Calculated properties

clean Cu(111) single-crystal surface, ordered monolayer of the sulfonic acid C18H38O3S (R-SO3H → RSO3* + ½ H2, R = octadecyl), 4.55 × 10¹⁴ molecules/cm², 1 per cell by BEEF-vdW on rev-vdW-DF2 geometries (remark: not checked against measurements) -> average reaction energy per adsorbate (uncoated surface and gas as reference, negative = favourable) -1.75 eV, surface work function prior to functionalisation 4.98 eV